Simulation summary

At the HSE06 ΔSCF on r2SCAN geometries level, an In atom (with a share of the trapped electrons; neighbours O at 2.09, 2.22, 2.25 and 2.26 Å; nearest metal In at 2.68 Å; 2.05 Å from the defect) at an O vacancy (charge 0; the missing O was bonded to 3 In and 1 Ga; nearest metals In at 1.5 Å, In at 2.1 Å, In at 2.4 Å, Ga at 2.8 Å and In at 3.7 Å) in amorphous InGaZnO4 (cooled at 270 K/ps) (remark: not checked against measurements; a learned potential made the glass) shows a core-electron binding energy shift ΔCEBE of In 3d from the In mean in the defect-free film of -0.07 eV.